Calculated properties

compound	symmetry	functional	remark	Li2SbNbO6–Na2SbNbO6 mixing energy (R3 endmembers as reference) [meV atom⁻¹]
rhombohedral NaLi3Sb2Nb2O12	R3	GGA-PBEsol	doubtful: it includes the strain energy of another functional's geometry	17.67